Simulation summary

scandium hafnium nitride ScHfN₂ in P6₃/mmc, no. 194 / r2SCAN meta-GGA / ratio of the second-largest to the largest principal plasma energy 0.94 / solar absorptance of a flat surface 51 % / visible light transmission (VLT) at 10 nm film thickness 65 % / Q_LSP (−ε′/ε″) at 633 nm 0.66 / reflectivity R(λ = 633 nm) 51 % / polarization-dependent reflectance difference (633 nm) 23 points
gallium molybdenum oxide GaMo₄O₆ in P4/mbm, no. 127 / r2SCAN meta-GGA / ratio of the second-largest to the largest principal plasma energy 0.32 / solar absorptance of a flat surface 60 % / visible light transmission (VLT) at 200 nm film thickness 0.00 % / Q_LSP (−ε′/ε″) at 555 nm 0.00 / reflectivity R(λ = 555 nm) 34 % / polarization-dependent reflectance difference (555 nm) 5 points
Li2Ba2GeSbS2 in P-4m2 / r2SCAN meta-GGA / ratio of the second-largest to the largest principal plasma energy 1 / solar absorptance of a flat surface 51 % / visible light transmission (VLT) at 10 nm film thickness 71 % / Q_LSP (−ε′/ε″) at 633 nm 0.00 / reflectivity R(λ = 633 nm) 44 % / polarization-dependent reflectance difference (633 nm) 29 points
ErSiS in P3m1 / r2SCAN meta-GGA / ratio of the second-largest to the largest principal plasma energy 1 / solar absorptance of a flat surface 44 % / visible light transmission (VLT) at 10 nm film thickness 74 % / Q_LSP (−ε′/ε″) at 633 nm 0.60 / reflectivity R(λ = 633 nm) 41 % / polarization-dependent reflectance difference (633 nm) 16 points
intermetallic TiCrTc₂ in Fm3̄m, no. 225 / r2SCAN meta-GGA / ratio of the second-largest to the largest principal plasma energy 1 / solar absorptance of a flat surface 32 % / visible light transmission (VLT) at 10 nm film thickness 11 % / Q_LSP (−ε′/ε″) at 633 nm 0.09 / reflectivity R(λ = 633 nm) 65 % / polarization-dependent reflectance difference (633 nm) 0 points
Lu₇SbSe₇ in F4̄3m, no. 216 / r2SCAN meta-GGA / ratio of the second-largest to the largest principal plasma energy 1 / solar absorptance of a flat surface 57 % / visible light transmission (VLT) at 200 nm film thickness 4 % / Q_LSP (−ε′/ε″) at 555 nm 0.00 / reflectivity R(λ = 555 nm) 13 % / polarization-dependent reflectance difference (555 nm) 0 points
NaSc3S4 in P63mc / r²SCAN+rVV10 / ratio of the second-largest to the largest principal plasma energy 1 / solar absorptance of a flat surface 61 % / visible light transmission (VLT) at 10 nm film thickness 80 % / Q_LSP (−ε′/ε″) at 633 nm 0.06 / reflectivity R(λ = 633 nm) 27 % / polarization-dependent reflectance difference (633 nm) 15 points
Ti4CN3 in R-3m / r2SCAN meta-GGA / ratio of the second-largest to the largest principal plasma energy 1 / solar absorptance of a flat surface 36 % / visible light transmission (VLT) at 10 nm film thickness 61 % / Q_LSP (−ε′/ε″) at 532 nm 0.00 / reflectivity R(λ = 532 nm) 26 % / polarization-dependent reflectance difference (532 nm) 1 points
Sc₆HfZr₆TaN₁₆ in R3̄m, no. 166 / r2SCAN meta-GGA / ratio of the second-largest to the largest principal plasma energy 1 / solar absorptance of a flat surface 62 % / visible light transmission (VLT) at 10 nm film thickness 85 % / Q_LSP (−ε′/ε″) at 633 nm 0.00 / reflectivity R(λ = 633 nm) 11 % / polarization-dependent reflectance difference (633 nm) 2 points
calcium titanium tantalum nitride Ca₄Ti₂Ta₃N₉ in P2/m, no. 10 / r2SCAN meta-GGA / ratio of the second-largest to the largest principal plasma energy 0.98 / solar absorptance of a flat surface 54 % / visible light transmission (VLT) at 200 nm film thickness 1 % / Q_LSP (−ε′/ε″) at 555 nm 0.00 / reflectivity R(λ = 555 nm) 23 % / polarization-dependent reflectance difference (555 nm) 13 points
CrSi2-type WAl₂ / r2SCAN meta-GGA / ratio of the second-largest to the largest principal plasma energy 1 / solar absorptance of a flat surface 49 % / visible light transmission (VLT) at 200 nm film thickness 0.00 % / Q_LSP (−ε′/ε″) at 555 nm 0.08 / reflectivity R(λ = 555 nm) 45 % / polarization-dependent reflectance difference (555 nm) 4 points
K2Au2Zn in I4/mmm / r2SCAN meta-GGA / ratio of the second-largest to the largest principal plasma energy 0.40 / solar absorptance of a flat surface 43 % / visible light transmission (VLT) at 10 nm film thickness 91 % / Q_LSP (−ε′/ε″) at 633 nm 5.23 / reflectivity R(λ = 633 nm) 33 % / polarization-dependent reflectance difference (633 nm) 94 points
TmAsS in Pnma, no. 62 / r²SCAN+rVV10 (remark: only rough, in a semimetal) / ratio of the second-largest to the largest principal plasma energy 0.88